BaIrRhO₆ in P3̄1m by DFT (LDA) → DOS within ~0.4 eV of E_F 0.659 states/eV per atom, highest spin magnetic moment among all atomic sites 0.000 Bohr magnetons